Simulation summary

compound & space group & case & functional & remark & result \\
\hline
HfO2 & Pca21 & La on Hf's site next to Ta on Hf's site & PBE0 & some electrons of La_Hf–Ta_Hf(-4) may be the host's own; La_Hf–Ta_Hf(-4) may not be converged; some electrons of La_Hf–Ta_Hf(-5) may be the host's own; La_Hf–Ta_Hf(-5) may not be converged & E(4−/5−) - E$_{VBM}$ 6.12 eV \\
CaBiRuO6 & P-31c & (0001) surface, ending in half a plane of Ca over 3 O & r2SCAN meta-GGA & - & magnetization integrated within the sphere around each topmost Ru atom 1.30 μB \\
Al11 N1 O15 & P1 & neutral missing Al atom, site 1a at 0.76 0.75 0.74, Al-rich & r2SCAN meta-GGA & - & unrelaxed E$_{form}$ 12.09 eV; ΔM$_{net}$ 1 μB \\
cubic CdS & F$\bar{4}$3m & neutral missing S atom, S-rich & r2SCAN meta-GGA & - & unrelaxed E$_{form}$ 3.67 eV; ΔM$_{net}$ 0.0 μB \\
MgF2 & Pbcn & (110) surface, ending in F over Mg & r2SCAN meta-GGA & - & energy of occupied surface states above the valence band maximum 0.49 eV; energy separation of unfilled surface states below the conduction-band bottom 0.38 eV; isotropic part of the surface stress tensor (positive for tension) 0.9 N/m \\
Cu2Ga2SeS3 & C2 & Cr on Cu's site & HSE06 hybrid DFT & - & E(+/0) - E$_{VBM}$ 0.85 eV; E$_{CBM}$ - E(+/0) 1.08 eV \\
anatase TiO2 & I41/amd & vacancy of O next to a vacancy of Ti & r2SCAN meta-GGA & the host may rearrange around v_O–v_Ti(0) & metastable E(0/−) - E$_{VBM}$ 1.40 eV \\
PtS2 & R-3m & Br on S's site & r2SCAN+rVV10 with HSE06 band edges & - & emission bandwidth at 300 K for hole capture by a center of charge 0 0.35 eV \\
O3 Se1 Sr1(001) surface & P2$_{1}$/m & terminated by O over Se & r2SCAN meta-GGA & - & computed E$_{g}$(surface) 4.23 eV \\
Sr2PdIrO6 & C2/m & (31-1) surface, ending in O over O, O and Sr2PdIr, from the bulk band edges & r2SCAN meta-GGA & - & ionization potential 5.16 eV \\
MgZrNi2Bi2 & I-42d & (110) surface, ending in MgZrNi2Bi2 over MgZrNi2Bi2, from the bulk band edges & r2SCAN meta-GGA & - & electron affinity 3.60 eV \\
Si1 Te1 Ti1 & P4/nmm & - & r2SCAN+rVV10 & - & layer strain upon isolation from the bulk -0.3 %; interlayer distance in the bulk crystal 9.63 angstrom; shortest interlayer contact distance d$_{min}$ 3.96 angstrom \\